Computed values

Q: What does BEEF-vdW, on RPBE's structures give for the (0001) surface of Ti8P9 (P-3m1) (slab: large)?
A: The E_ads of CO (BEEF-vdW) is -0.20 eV.